Calculated properties

PBEsol on r2SCAN+rVV10 geometries run on perovskite cell of 8 BaTiO3 units with 5 of its titanium atoms replaced by tin, one quasi-random cell, stress-free, space group Amm2, pseudocubic axes a ≤ b ≤ c (remark: not checked against measurements) finished: mean Born effective charge of Sn along a = 4.84 e, mean Born effective charge of Sn along b = 4.60 e, mean Born effective charge of Sn along c = 4.60 e, mean Born effective charge of O along a = -2.66 e, mean Born effective charge of O along b = -2.59 e, mean Born effective charge of O along c = -2.59 e
LAK on r2SCAN geometries run on glassy InGaZnO4, Zn atom (neighbours O at 1.87, 1.91, 1.94 and 2.09 Å; nearest metal Zn at 3.07 Å; 3.91 Å from the defect) at interstitial H (charge 0; as H on metal; nearest metals Zn at 1.7 Å, Ga at 2.4 Å, In at 2.7 Å, Zn at 2.8 Å and Ga at 2.9 Å) (remark: a learned potential made the glass; the structure isn't a minimum in HSE06; the isotropic part lacks core polarization; this form is never the stable one in HSE06) finished: isotropic ⁶⁷Zn hyperfine coupling = -4.3 MHz, principal ⁶⁷Zn hyperfine value (smallest in size) = -1.2 MHz, principal ⁶⁷Zn hyperfine value (middle in size) = -4.7 MHz, principal ⁶⁷Zn hyperfine value (largest in size) = -7.1 MHz
transition-state theory on PBEsol run on lone Ir adatom on an Ni-doped Ir(111) surface (1/4 of top-layer sites substituted) (remark: not checked against measurements; the added element's arrangement is assumed) finished: rate per path of hopping in the easiest direction (25 °C) = 1.3 s⁻¹, rate per path of hopping in the easiest direction (100 °C) = 400 s⁻¹, rate per path of hopping in the easiest direction (250 °C) = 270000 s⁻¹, rate per path of hopping in the easiest direction (400 °C) = 1e+07 s⁻¹
LAK on r2SCAN geometries run on amorphous In-Ga-O with In:Ga = 3:1, O atom (bonded to 2 In and 1 Ga; 2.46 Å from the defect) at interstitial H (charge -1; as H on metal; nearest metals Ga at 1.5 Å, Ga at 3.0 Å, In at 3.0 Å, Ga at 3.1 Å and Ga at 3.2 Å) (remark: such values missed their lab check; a learned potential made the glass; usually not the lowest form at this charge) finished: quadrupole coupling C_Q of ¹⁷O = 5.56 MHz